Q: What does HSE06 ΔSCF on r²SCAN geometries give for a germanium-for-zinc substitution in zinc-blende ZnS (F4̄3m) (charge +2, atom: S with 1 Ge at 2.26 Å and 3 Zn at 2.46 Å, 2.3 Å from the defect) (remark: such values missed their lab check, which had only other elements)?
A: The S 2p binding energy shift with respect to the pristine bulk is 1.66 eV.